Computed values

NO on Te's site in free-standing monolayer 2H-MoTe2 by HSE06 (remark: a lower bound, as the guest's own compounds aren't counted; not checked against measurements) → formation energy in the neutral charge state in the Mo-rich limit, with N and O referenced to gas-phase N2 and O2, respectively 0.34 eV, formation energy in the neutral charge state in the Te-rich limit, with N and O referenced to gas-phase N2 and O2, respectively 0.84 eV
W adatom on freestanding 1L-WSe2 (2H, biaxial strain ε = +2%) by HSE06 (remark: the same atoms are lower as another defect; not checked against measurements) → E^f[D^0] with bcc W as the W reservoir 6.00 eV, neutral defect formation energy (W-rich) 6.00 eV, neutral defect formation energy (Se-rich) 7.91 eV
vacancy–impurity complex Sb_B–V_N in 2D h-BN (free-standing monolayer) by rev-vdW-DF2 (remark: depends on the cell's size; a lower bound, as the guest's own compounds aren't counted; not checked against measurements) → E^f[D^0] at the B-rich limit, with solid Sb as the Sb reservoir 6.22 eV, E^f[D^0] at the N-rich limit, with solid Sb as the Sb reservoir 6.22 eV
aluminum ad-atom on a free-standing InSe sheet one layer thick by rev-vdW-DF2 (remark: depends on the cell's size; the same atoms are lower as another defect; not checked against measurements) → E_f(q = 0), μ_Al = μ(fcc Al) 1.59 eV
Se-substitutional Au in freestanding ML 2H-MoSe2 by rev-vdW-DF2 (remark: not checked against measurements) → formation energy when neutral (from fcc Au and solid Se) 2.96 eV
S-substitutional W in freestanding ML 2H-MoS2 by HSE06 (remark: a lower bound, as the guest's own compounds aren't counted; not checked against measurements) → E_f (q = 0, Mo-rich, μ_W = μ(bcc W)) 4.98 eV, E_f (q = 0, S-rich, μ_W = μ(bcc W)) 6.44 eV
W-substitutional Si in freestanding ML 2H-WS2 by HSE06 (remark: a lower bound, as the guest's own compounds aren't counted; not checked against measurements) → E_f (q = 0, W-rich, μ_Si = μ(diamond-structure Si)) 4.43 eV, E_f (q = 0, S-rich, μ_Si = μ(diamond-structure Si)) 1.69 eV
Au adatom on a freestanding 1T-phase PtSe2 monolayer by r2SCAN+rVV10 (remark: not checked against measurements) → E_f(q = 0), μ_Au = μ(fcc Au) 2.25 eV